Crystal; System; Method; Remark; Average Bader charge per Ta atom [e]; Average Bader charge per Hf atom [e]; Average Bader charge per Ba atom [e]; Average Bader charge per O atom [e]
tetragonal (P42/nmc) HfO2 with Ba on 6.25% of the cation sites and Ta on 12.5% of the cation sites; stress-free, one quasi-random Hf26Ta4Ba2O64 cell; r2SCAN+rVV10; the tetragonal cell is distorted, and is tetragonal only on average; 3.02; 2.73; 1.55; -1.35